Simulation summary

Within HISS, the (001) surface of Zr6Ru5Pd [Immm] (20.7 Å film) is found to have an electron work function of 4.18 eV. Within HISS+SOC, CsRbF4 [Cmmm] is found to have a computed VBM–CBM gap of 0.00 eV. A neutral Al interstitial in Ga2Al5P7 [Imm2] (28-atom cell, from the pure elements) was studied in r2SCAN meta-GGA, where its defect formation energy equals 4.34 eV. Within DFT (PBEsol), a neutral Zr interstitial in ZrGaAl [Pnma] (24-atom cell, from the pure elements) is found to have a defect formation energy of 6.06 eV. Br-site Se (next to 2 Ca and 1 Mn) in a sheet of Ca2MnBr6 (1 in 18) was studied in HLE17 (remark: doubtful), where its total spin moment ms of the cell equals 6 μB and its maximum local spin moment equals 4.609 μB. Within r2SCAN meta-GGA, SmCo2B2 [I4/mmm] is found to have a computed VBM–CBM gap of 0.00 eV. A (110) surface slab of NbMo (about 9 Å thick, with W for the outermost Nb) was studied in vdW-DF-cx, where its electron work function equals 4.73 eV. Within DFT (PBEsol), the (11-20) surface of MnFe2Ni [R-3m] (3.6 Å film) (remark: doubtful) is found to have a magnetic moment per atom of 1.84 μ_B/atom. Sc3IrRh2Sn3(10-10) [P-62m] (12.8 Å film) was studied in r2SCAN meta-GGA, where its average nearest-neighbor distance ⟨dNN⟩ equals 2.713 Å, its slab thickness between the outermost nuclei equals 10.98 Å and its min. internuclear distance equals 2.656 Å. Within r2SCAN meta-GGA, AgCuIn4 [Fmmm] is found to have a lattice parameter along the a axis of 9.522 Å, a lattice parameter b of 9.528 Å and a c-axis length of 11.20 Å. Zn-site Hf in chalcopyrite ZnSiAs2 (25% Hf) was studied in BEEF-vdW (remark: doubtful: the cell isn't fully relaxed), where its total spin moment ms of the cell equals 0.298 μB and its maximum local spin moment equals 0.129 μB. Within DFT (PBEsol), Hf substituting for Zr in ZrCu2Ga [P63/mmc] (1 in 8) is found to have a substitutional energy of 0.17 eV. Within r2SCAN meta-GGA, MgSc3Au2(101) [P4/mmm] (13.0 Å film) is found to have an average nearest-neighbor distance ⟨dNN⟩ of 2.829 Å, a slab thickness between the outermost nuclei of 11.48 Å and a min. internuclear distance of 2.721 Å. Within rSCAN, ScInSi2O7 [Imma] is found to have an electron effective mass m* of 0.50 m₀. A neutral missing Te atom (next to 4 Cd) in Mg2Cd2ZnTe5 [I-4m2] (50-atom cell) was studied in M05, where its computed largest spacing between adjacent energy levels near the Fermi level equals 2.986 eV and its computed highest occupied to lowest unoccupied eigenvalue gap equals 2.986 eV. Si-site Co in orthorhombic BeSiN2 [Pna21] (1 in 8) was studied in PET-OMat-S (machine-learned potential), where its substitutional energy equals 5.83 eV. Within rev-vdW-DF2, the (110) surface of TaWCr2 [Fm-3m] (6.4 Å film) is found to have an electronic density of states near the Fermi level (within about 0.2 eV) of 1.411 states/eV per atom. Within PET-OMat-S (machine-learned potential), In-site Tl (site 2 of 2) in Y12In3Al [P4/mmm] (1 in 6) is found to have a substitutional energy of 0.33 eV. Cs2SO3 [P-3m1] was studied in DFT (PBEsol), where its ΔHf equals -1.81 eV atom⁻¹. In experiments on Cs2SO3 (phase not stated), the formation enthalpy is -1134.7 kJ/mol (single crystal, 298 K). Within r²SCAN+D3(BJ)-ATM, neutral H in an interstitial position in Hf4C3Sb [P63/mmc] (48-atom cell) (remark: doubtful) is found to have an electronic density of states near the Fermi level (within about 0.4 eV) of 0.310 states/eV per atom. LaAu2ZnGa2(11-20) [P-3m1] (4.4 Å film) was studied in DFT (PBEsol), where its surface energy per unit area equals 1.02 J/m2. Within PET-OMat-S (machine-learned potential), MnFe3Ni3 [R3m] is found to have a compression modulus of 66 GPa. Within mBEEF, Ti2Se [C2/m] is found to have a computed VBM–CBM gap of 0.00 eV. Within r2SCAN meta-GGA, the neutral Cl self-interstitial in RbCrCl3 [P-1] (30-atom cell) (remark: not the ground state) is found to have a largest host-atom relaxation distance of 1.121 Å. Within HSE06 hybrid DFT, Ti-site Ir in Ti3Se4 [P63/m] (1 in 12) is found to have an electronic density of states near the Fermi level (within about 0.4 eV) of 0.430 states/eV per atom. The (11-20) surface of In3AlO6 [P-6m2] (3.4 Å film) was studied in HSE06 hybrid DFT, where its conduction band minimum below the vacuum level equals 4.35 eV. Zn2TeSe [Pmc21] was studied in DFT (PBEsol), where its average volume per atom equals 25.1 Å3/atom. Within SevenNet-0 (machine-learned potential), Sn-site Bi (site 2 of 3) in La2PdCu3Sn4 [C222] (1 in 12) is found to have a substitutional energy of 0.44 eV. SrAg2GeS4 [Pmn21] was studied in HSE06 hybrid DFT, where its ΔHf equals -0.83 eV atom⁻¹. Within PBEsol+DMFT, the (110) surface of FeCoNi4 [Pmm2] (4.0 Å film) is found to have a largest long-lived d-shell local moment in the paramagnetic state of 2.730 μB and a maximum instantaneous local moment of a d shell of 2.884 μB. Hf2PdSi2 [Immm] was studied in r²SCAN+SOC, where its electronic density of states near the Fermi level (within about 0.2 eV) equals 0.492 states/eV per atom. A neutral Au-on-Ag antisite in Au6Ag2Ge [Cmmm] (27-atom cell, from the pure elements) was studied in PET-OMAD-S (machine-learned potential), where its defect formation energy equals 0.13 eV.